DFT results

| compound | case | functional | remark | reacting H–Cl bond distance at the saddle point [Å] | reacting Hf–O bond distance at the saddle point [Å] | reacting O–H bond distance at the saddle point [Å] | reacting Hf–Cl bond distance at the saddle point [Å] |
|---|---|---|---|---|---|---|---|
| amorphous SiO2 with 4.1 OH per nm² | reaction O-H* + HfCl4 → O-HfCl3* + HCl at a full inhibitor layer of methanesulfonic acid (bound by MeSO3H + OH* → CH3SO3* + H2O; 3.4 per nm²), less one molecule per cell,, 1.45 nm² cell | r2SCAN+rVV10 | one patch of a glass that a learned potential made; the slab has a lower form | 1.37 | 2.11 | 1.54 | 2.71 |